At the GGA-PBEsol level, hexagonal ruthenium boride (RuB) in P6̄m2 shows a net moment of 0.0 μB per atom.
At the G0W0@r2SCAN level, hexagonal indium sulfide (InS) in P6̄m2 shows a calculated band gap by G0W0 of 1.76 eV. In experiments on InS (β, orthorhombic, Pnnm), the band gap is 2.07 eV (indirect).
According to r2SCAN+D4, rhombohedral As₂Te₃ has a density of 6.20 g/cm³ and an energy above competing phases of 19 meV/atom. When As2Te3 (monoclinic, C2/m) is measured, the density is 6.25 g/cm³.
According to r2SCAN+rVV10, the (010) surface of Ag2ZnSnS4 in Pc has a surface energy of 0.4 J/m².
At the HSE06 hybrid DFT level, triclinic magnesium ruthenium molybdenum oxide (Mg₂₃RuMo₈O₄₈) in P1 shows an energy of formation of -2.4 eV per atom.
According to r2SCAN meta-GGA, triclinic gadolinium indium oxide (GdIn₃₁O₄₈) in P1 (remark: the magnetic order is undecided) has a largest atomic moment of 6.82 μB, a magnetisation of 0.08 T and a lead of parallel spins over the best other order of 0.0 meV per magnetic atom.
According to r2SCAN meta-GGA, Ni2GeAs in P-6m2 has a density of 7.93 g/cm³, an energy above competing phases of 5 meV/atom, a cohesive energy of 4.29 eV/atom and a states at Fermi level of 0.58 per eV per atom.
According to r2SCAN meta-GGA, orthorhombic hafnium iron phosphide (HfFeP) in Pnma has a density of 10.45 g/cm³, an energy above competing phases of 19 meV/atom, a cohesive energy of 5.76 eV/atom and a states at Fermi level of 0.39 per eV per atom.